DFT results

| Formula | Space group | Method | Average volume per atom [Å³ per atom] |
|---|---|---|---|
| PtMg2 | Fm-3m | rSCAN | 20.2 |
| Al2PAs | Pmn21 | PBEsol+D3(BJ) | 21.2 |